With GGA-PBEsol, we obtain for Ba5 Cs1 Nb2 O18 Ta4 (Pmmm) (wavelength: 633, thickness: 10) a 633 nm reflectivity contrast between light polarizations of 19 points and an a* minus b* in the CIE L*a*b* colour space of 51.